Simulation summary

Hg5SSe4 (I-4m2) | DFT (PBEsol) (remark: metallic, and in good metals electrons carry most of the heat; the lattice part leaves out scattering by electrons, so may be too high) | lowest ω_opt(Γ) (< 0 if imaginary): 17.77 1/cm | average κ_L at room temperature: 0.885 W m-1 K-1 | κ_L (⊥ c, 300 K): 0.920 W m-1 K-1 | average κ_L at room temperature (isotopically pure): 0.888 W m-1 K-1
CoGeMn2 (F-43m, no. 216), -1% biaxial strain in the (001) plane | hybrid DFT (HSE06) | computed E_gap: 0.0 eV
cinnabar mercury telluride, +2% biaxial strain in the (11-20) plane, other dimensions held | PET-OMAD-S (machine-learned potential) | lowest ω_opt(Γ) (< 0 if imaginary): 13.75 1/cm
F6RaRb (Pm-3, no. 200), +1% uniaxial strain along [001] | DFT (r2SCAN) | lowest ω_opt(Γ) (< 0 if imaginary): 70.43 1/cm
NbPd4Ti (Pmmm, no. 47) | DFT-LDA (remark: doubtful: it includes the strain energy of another functional's geometry) | formation enthalpy: -0.5 eV atom⁻¹
ScPtAs (F-43m) | M06-HF | computed E_gap: 3.6 eV
AsGaIn2Sb2 (Cm, no. 8) | PET-OMat-S (machine-learned potential) | average volume per atom: 25 Å³/atom
In3N2 (R-3m, no. 166) | HSE06+D3(BJ) | computed E_gap: 0.0 eV
SnY (P21/m, no. 11) | hybrid DFT (HSE06) | density of electronic states g(E) within roughly 0.4 eV on either side of the Fermi level: 0.443 states/eV per atom
Sr2SnF8 (C2/m) | DFT (PBEsol) | formation enthalpy: -3.3 eV atom⁻¹
potassium hexafluorotantalate (Fm-3m, no. 225) | hybrid DFT (HSE06) | Poisson's ratio ν_H in the Hill approximation: 0.338
MgZnS2 (P3m1), +3% uniaxial strain along [1-100], other dimensions held | vdW-DF-cx | strain energy: 5.627 meV atom⁻¹ | uniaxial normal stress (compression negative): 2.716 GPa
Ca2NSbSr (P4/mmm, no. 123) | hybrid DFT (HSE06) | average volume per atom: 25 Å³/atom
Si6GeSn5 (P3m1) | DFT (r2SCAN) | a: 4.181 angstrom | c: 20.75 angstrom | ρ_calc: 4.411 g/cm³ | average nearest-neighbour interatomic distance: 2.485 angstrom
LuO8Si2Ta (I-4m2, no. 119) | DFT (PBEsol) | Hill shear modulus: 103.9 GPa | VRH Young's modulus: 269.7 GPa | elastic stiffness constant C11: 418.1 GPa | elastic stiffness constant C12: 64.07 GPa | elastic stiffness constant C13: 141.9 GPa
HfTiGe2C4 (P3m1) | DFT (r2SCAN) | formation enthalpy: 0.1 eV atom⁻¹
BCTa2 (P-6m2, no. 187) | DFT (r2SCAN) | average volume per atom: 14 Å³/atom
BiCl6InLi2 (R-3, no. 148) | SevenNet-l3i5 (machine-learned potential) | lowest ω_opt(Γ) (< 0 if imaginary): 37.45 1/cm
AuNa3O (Pm-3m, no. 221) | DFT (r2SCAN) | conduction-band effective mass: 0.27 m₀
BiSb3Se4Te2 (Cm, no. 8) | rVV10 | lowest ω_opt(Γ) (< 0 if imaginary): 39.08 1/cm
BiK2O6Ta (Fm-3m, no. 225) | DFT (r2SCAN) | a: 8.157 angstrom | ρ_calc: 6.904 g/cm³ | average nearest-neighbour interatomic distance: 2.175 angstrom
CaIMgSb (R-3m, no. 166) | PET-OMat-S+D3(BJ) (machine-learned potential) | bulk modulus K: 24 GPa
Bi2Se2IBr (Pm), +0.8% uniaxial strain along [001] | r2SCAN+D3(BJ) | strain energy: 0.217 meV atom⁻¹ | uniaxial normal stress (compression negative): 0.256 GPa
LiAgO2 (C2/c) | DFT (PBEsol) | computed E_gap: 1.0 eV
KNa2S2SbSe2 (Fmm2, no. 42) | DFT (r2SCAN) | directionally averaged hole effective mass (harmonic mean): 1.220 m₀ | Γ-point frequency of the computational cell's topmost phonon branch: 378.8 1/cm
BiCa2OSbSr2 (I4mm, no. 107) | DFT (PBEsol) | computed smallest direct gap: 0.800 eV
Ba2P (Fm-3m) | rev-vdW-DF2 | average volume per atom: 37 Å³/atom
AlInMgSc (Pmmm, no. 47) | PET-OMat-S (machine-learned potential) | average volume per atom: 20 Å³/atom
BeCd2O3 (Imm2, no. 44) | hybrid DFT (HSE06) | average volume per atom: 12 Å³/atom
GeSc2Se6Si (R3, no. 146), -4.5% biaxial strain in the (0001) plane, other dimensions held | rVV10 | lowest ω_opt(Γ) (< 0 if imaginary): 85.16 1/cm
Fe2Zn3 (P-3m1) | PET-OMat-S (machine-learned potential) | elastic stiffness constant C44: 24.11 GPa | Poisson's ratio ν_H in the Hill approximation: 0.380 | v_L (polycrystal): 4.171 km s⁻¹ | S-wave velocity of the polycrystalline material: 1.835 km s⁻¹ | Debye temperature from elastic wave velocities: 251.0 K
wurtzite aluminum nitride, -2.4% biaxial strain in the (10-10) plane | PET-OMat-S+D3(BJ) (machine-learned potential) | strain energy: 15.37 meV atom⁻¹ | avg. in-plane stress (+ = tension): -9.953 GPa